Computed values

| Compound | Space group | Theory | Volume per atom [Å³/atom] |
|---|---|---|---|
| BaLaN | P4/nmm | r²SCAN | 32.4 |